Calculated properties

## hexagonal BrN$_2$ScV$_2$ (space group P-6m2), under uniaxial strain of +3% in the [1-100] direction
GGA-PBEsol results
density of states within about 0.2 eV of the Fermi level: 0.727 states/eV per atom
energy relative to the unstrained cell: 8.736 meV/atom
uniaxial stress, positive in tension: 7.207 GPa

## TaTiIr2 (space group P4/mmm)
GGA-PBEsol results
density of states within about 0.2 eV of the Fermi level: 0.639 states/eV per atom

## rhombohedral CdCoO$_2$ (space group R-3m), +3.6% isotropic strain within the (0001) plane
LDA (VWN) results
remark: doubtful: the average over energy may be far from the value at the Fermi level itself, and can even change the other way
density of states within about 0.2 eV of the Fermi level: 1.207 states/eV per atom

## trigonal ordered OsSe$_{1.5}$Te$_{0.5}$ (space group P3m1)
LDA results
density of states within about 0.2 eV of the Fermi level: 0.760 states/eV per atom

## PtCoNiSi₆ (space group P3m1, #156), at 4.5 GPa
GGA-PBE results
density of states within about 0.2 eV of the Fermi level: 0.184 states/eV per atom

## Mn3IrAl3Sn (space group P-6m2), -2.4% biaxial strain in the (0001) plane
r²SCAN results
remark: doubtful
density of states within about 0.2 eV of the Fermi level: 0.762 states/eV per atom
spin polarisation near the Fermi level: -48.05 %

## hexagonal CdSe$_2$Si (space group P-6m2)
GGA-PBEsol results
density of states within about 0.2 eV of the Fermi level: 0.267 states/eV per atom

## orthorhombic AsPdSe (space group Immm), at a pressure of 20 GPa
r2SCAN+rVV10 results
density of states within about 0.2 eV of the Fermi level: 0.419 states/eV per atom

## hexagonal Ge$_2$Pt$_6$Si (space group P-62m)
LDA results
density of states within about 0.2 eV of the Fermi level: 0.208 states/eV per atom

## Nb$_3$S$_4$Se$_2$, nanosheet
GGA-PBEsol results
density of states within about 0.2 eV of the Fermi level: 0.764 states/eV per atom

## cubic AgCo (space group Pm-3m)
GGA-PBEsol results
density of states within about 0.2 eV of the Fermi level: 1.111 states/eV per atom
spin polarisation near the Fermi level: -73.88 %
elastic constant C11: 146.7 GPa
elastic constant C12: 162.9 GPa
elastic constant C44: 123.4 GPa
largest spin moment on one atom: 1.655 μB

## Li4CaCdGe2 (space group R-3m), +2% biaxial strain in the (0001) plane
GGA-PBE results
density of states within about 0.2 eV of the Fermi level: 0.244 states/eV per atom
energy relative to the unstrained cell: 3.117 meV/atom
mean in-plane stress, positive in tension: 1.435 GPa

## KTiPBr₂ (space group P6̄m2, #187), on the lattice of KHfPBr2
GGA-PBE results
density of states within about 0.2 eV of the Fermi level: 0.245 states/eV per atom

## orthorhombic ClHOTi (space group Pmm2), -0.8% isotropic strain within the (001) plane
GGA-PBEsol results
density of states within about 0.2 eV of the Fermi level: 0.413 states/eV per atom
mean Fermi velocity: 2.255 10⁵ m/s
spin polarisation near the Fermi level: -1.03 %
largest spin moment on one atom: 0.719 μB
energy relative to the unstrained cell: 0.914 meV/atom
mean in-plane stress, positive in tension: -1.476 GPa

## Bi2RuFeO6 (space group R3)
r²SCAN results
remark: doubtful: the cells may be in different spin or electronic states, so their differences needn't come from the stated change
density of states within about 0.2 eV of the Fermi level: 0.358 states/eV per atom
spin polarisation near the Fermi level: -99.98 %

## Pt3Al (space group Pm-3m)
r2SCAN+rVV10 results
density of states within about 0.2 eV of the Fermi level: 0.649 states/eV per atom
mean Fermi velocity: 3.970 10⁵ m/s

## tetragonal CuRuTi$_2$ (space group P4/mmm)
GGA-PBEsol results
density of states within about 0.2 eV of the Fermi level: 0.962 states/eV per atom
mean Fermi velocity: 2.637 10⁵ m/s

## hexagonal BiHgO$_2$ (space group P6$_3$/mmc), at a pressure of 1.5 GPa
GGA-PBE results
density of states within about 0.2 eV of the Fermi level: 0.571 states/eV per atom

## monoclinic MnSi$_2$V (space group P2$_1$)
GGA-PBE results
density of states within about 0.2 eV of the Fermi level: 0.744 states/eV per atom
spin polarisation near the Fermi level: 4.94 %
largest spin moment on one atom: 0.881 μB

## monoclinic Ni$_2$Si$_4$TiW (space group P2/m), at a pressure of 8 GPa
GGA-PBEsol results
density of states within about 0.2 eV of the Fermi level: 0.462 states/eV per atom

## hexagonal titanium arsenide (space group P6$_3$/mmc)
LDA results
density of states within about 0.2 eV of the Fermi level: 0.470 states/eV per atom

## hexagonal AlCCrNb (space group P-6m2)
GGA-PBEsol results
density of states within about 0.2 eV of the Fermi level: 0.654 states/eV per atom

## monoclinic F$_3$In$_4$N$_3$ (space group C2)
GGA-PBE results
remark: doubtful
density of states within about 0.2 eV of the Fermi level: 0.011 states/eV per atom

## monoclinic MoTaW$_6$ (space group P2/m), -2% isotropic strain within the (001) plane
r²SCAN results
density of states within about 0.2 eV of the Fermi level: 0.376 states/eV per atom

## cubic AuMgSn (space group F-43m), with the lattice vectors of MgCuSn
GGA-PBE results
density of states within about 0.2 eV of the Fermi level: 0.323 states/eV per atom
mean Fermi velocity: 10.54 10⁵ m/s
Drude plasma energy (mean over directions): 7.101 eV
resistivity times mean free path, ρλ (mean over directions): 11.17 10⁻¹⁶ Ω m²

## tetragonal NbRu$_3$Ta$_2$ (space group P4/mmm)
BLYP results
density of states within about 0.2 eV of the Fermi level: 0.827 states/eV per atom

## rhombohedral ordered Ge$_{0.125}$Si$_{0.875}$ (space group R3)
r²SCAN results
density of states within about 0.2 eV of the Fermi level: 0.050 states/eV per atom

## cinnabar-phase HgSe (space group P3121)
r2SCAN+D3(BJ) results
remark: doubtful
density of states within about 0.2 eV of the Fermi level: 0.400 states/eV per atom

## tetragonal EuPd$_2$Sn$_2$ (space group P4/nmm), -1.5% isotropic strain within the (100) plane
GGA-PBEsol results
remark: doubtful
density of states within about 0.2 eV of the Fermi level: 1.044 states/eV per atom
spin polarisation near the Fermi level: 55.81 %

## cubic ordered MnHg$_{0.5}$Cd$_{0.5}$ (space group Fm-3m), under uniaxial strain of +2.4% in the [111] direction
LDA (VWN) results
density of states within about 0.2 eV of the Fermi level: 0.622 states/eV per atom
mean Fermi velocity: 3.826 10⁵ m/s
largest spin moment on one atom: 3.776 μB

## orthorhombic LaNaSi$_4$ (space group Pmmm)
LDA results
density of states within about 0.2 eV of the Fermi level: 0.536 states/eV per atom

## tetragonal HgPb$_4$Rh (space group I422)
SCAN results
density of states within about 0.2 eV of the Fermi level: 0.554 states/eV per atom